DFT results

compound & symmetry & method & states at the Fermi level [per eV per atom] \\
\hline
AsHf₂Se₂ & R3̄m, no. 166 & r²SCAN+rVV10 & 0.28 \\